Calculated properties

In₃Al₂GaN₃As₃ (Cm) / DFT-PBEsol / ⟨d⟩ from the N site to its 4 NNs 2.168 Å
CuZr (Pm3̄m) / DFT-PBEsol (remark: doubtful) / maximum atom-resolved spin moment 0.109 μB
Cs₃Mn₂CrF₁₂ (Amm2) / DFT-PBEsol / magnetic moment per atom 0.6 μ_B/atom
GaAlN2 (P3m1), P3m1 order with 38% unlike pairs / PET-OMAD-S (machine-learned potential) / formation energy -1.0 eV per atom
HfZrSiO6 (P3m1) / DFT-PBE / calculated minimum direct energy gap 2.477 eV
AuCrTe₂ (P3̄m1), -1% equibiaxial strain in (112̄0) / DFT-PBE / (112̄0) out-of-plane strain 1.295 %
CoIrCl₆, two-dimensional (2D) nanosheet, in-plane εxx = εyy = +1.5% / DFT-PBE / E_vac − E_VBM 6.4 eV
WO₃ (P4̄2₁m), +1.5% uniaxial strain parallel to [110] / DFT-PBEsol / energy relative to the unstrained structure 1.531 meV atom⁻¹ / applied uniaxial stress (σ > 0 for tension) 2.326 GPa
NiCu₃ (I4/mmm) / DFT-PBE / near-Fermi-level density of states (DOS, window half-width ≈ 0.2 eV) 0.463 states/eV per atom / mean Fermi speed 5.563 10⁵ m/s / free-carrier plasma energy averaged over all directions 5.942 eV / ab-plane unscreened plasma frequency 5.790 eV / c-axis Drude plasma frequency 6.236 eV / ⟨ρλ⟩ (orientational average) 8.546 10⁻¹⁶ Ω m²
Cu₂O (Pn3̄m), +6.75% [001]/[110] shear strain / DFT-PBE / energy relative to the unstrained structure 1.473 meV atom⁻¹ / shear stress component 0.552 GPa
AlB3N2As2 (Cm) / DFT (r2SCAN) / average volume per atom 11 Å³ per atom
GeSi4 (R-3m) / MACE-MPA-0 (machine-learned potential) / c44 40.99 GPa
PbZnSe2 (I4/mcm) / DFT (r2SCAN) / theoretical density 7.557 g/cm^3 / mean distance to the closest neighbouring atom 2.687 Å / a-axis length 7.498 Å / lattice constant c 6.730 Å / ⟨d⟩ from the Se site to its 2 NNs 2.502 Å
Pb₂Pd₃Al (R3̄m) / PET-MAD-S 1.6 (machine-learned potential) / G_VRH 22.29 GPa / aggregate Young's modulus Y (VRH) 62.46 GPa / c11 140.6 GPa / c12 78.86 GPa / c13 82.63 GPa / c33 184.2 GPa
CoIrAl₂ (P4/mmm) / DFT (LDA) / near-Fermi-level density of states (DOS, window half-width ≈ 0.2 eV) 0.385 states/eV per atom / mean Fermi speed 3.414 10⁵ m/s / maximum atom-resolved spin moment 0.000 μB
CSi₂O₆ (C2) / DFT (LDA) (remark: doubtful) / mh* (harmonic average over directions) 2.801 m_0